Calculated properties

intermetallic Zr2RuPd in Fm-3m, cubic by optB88-vdW => cell volume per atom 18.1 Å³ per atom
RhPt4Al5 in P4/m by r2SCAN => cell volume per atom 14.2 Å³ per atom
CuZnAlSe3 in Cm by r2SCAN => cell volume per atom 22.0 Å³ per atom
Zr6Ti4CuAg in I4/mmm by r2SCAN => cell volume per atom 19.8 Å³ per atom
intermetallic CaAgGaAl2 in I4mm, tetragonal by WC => cell volume per atom 19.8 Å³ per atom
SrCuAlSi2 in I-4m2 by r2SCAN => cell volume per atom 18.4 Å³ per atom
intermetallic Ag7Cu in Fmmm, orthorhombic by PET-OMAD-S (machine-learned potential) => cell volume per atom 16.0 Å³ per atom
Ir4P4Te3S in R3, rhombohedral, +3% biaxial strain in the (0001) plane by r²SCAN+D3(BJ) => cell volume per atom 18.3 Å³ per atom